Calculated properties

monoclinic HfO2 (P21/c, #14), N_O-V_O pair, on the O site with 4 Hf neighbours at a mean 2.20 Å and the O site with 3 Hf neighbours at a mean 2.08 Å, net spin 0 μB at charge +1 and 1 μB at charge 0 / r2SCAN meta-GGA (remark: the host also self-traps holes; such values missed their lab check) / full width at half maximum of the emission band at 0 K for hole capture at charge 0 0.49 eV
Ge-I, In_Ge-In_Ge pair, net spin 1 μB at charge -1 and 0 μB at charge -2 / HSE06 hybrid DFT (remark: the pair isn't bound at some charges; such values missed their lab check) / full width at half maximum of the emission band at 0 K for hole capture at charge -2 0.11 eV
A-type La2O3, Si_La, net spin 0 μB at charge +1 and 1 μB at charge 0 / HSE06 hybrid DFT (remark: one charge is never the lowest (negative U); depends on the cell's size; the host also self-traps holes; such values missed their lab check) / full width at half maximum of the emission band at 0 K for hole capture at charge 0 0.46 eV
4H-SiC, S_C-C_i pair, on the hexagonal site of C, net spin 0 μB at charge +2 and 1 μB at charge +1 / HISS (remark: it has rearranged away from the named sites; the pair isn't bound at some charges; such values missed their lab check) / full width at half maximum of the emission band at 0 K for hole capture at charge +1 0.36 eV
HfZrO4 (Pc), Ti on Hf's site, net spin 0 μB at charge 0 and 1 μB at charge -1 / HSE06 hybrid DFT (remark: such values missed their lab check) / PL FWHM (0 K, electron capture, initial charge 0) 0.57 eV
monoclinic ZrO2 (P21/c, #14), Pb_Zr, net spin 1 μB at charge -1 and 0 μB at charge -2 / DD-r2SCAN (remark: one charge is never the lowest (negative U); the host also self-traps holes; such values missed their lab check) / full width at half maximum of the emission band at 0 K for hole capture at charge -2 0.55 eV
h-BN, N_B, net spin 0 μB at charge +2 and 1 μB at charge +1 / HSE06 hybrid DFT (remark: such values missed their lab check) / PL FWHM (0 K, electron capture, initial charge +2) 0.62 eV
diamond cubic Si, C_Si-Sb_Si pair, net spin 1 μB at charge 0 and 0 μB at charge -1 / HSE06 hybrid DFT (remark: such values missed their lab check) / full width at half maximum of the emission band at 0 K for hole capture at charge -1 0.17 eV
HfSiO4 (I41/amd, #141), Si_Hf, net spin 1 μB at charge -1 and 0 μB at charge -2 / HSE06 hybrid DFT (remark: such values missed their lab check) / full width at half maximum of the emission band at 0 K for hole capture at charge -2 0.65 eV
β-Si3N4 (P63/m, #176), P_Si-P_Si pair, net spin 0 μB at charge +2 and 1 μB at charge +1 / r2SCAN meta-GGA (remark: one charge is never the lowest (negative U); the pair isn't bound at some charges; such values missed their lab check) / PL FWHM (0 K, electron capture, initial charge +2) 0.43 eV
wurtzite AlN (P63mc, #186), Mn_Al, net spin 2 μB at charge +2 and 3 μB at charge +1 / HISS (remark: such values missed their lab check) / PL FWHM (0 K, electron capture, initial charge +2) 0.68 eV